First-principles data

| Formula | Symmetry | Theory | Bulk modulus K [GPa] |
|---|---|---|---|
| MnNi₃F₈ | P2/m | PET-OMat-S (machine-learned potential) | 101 |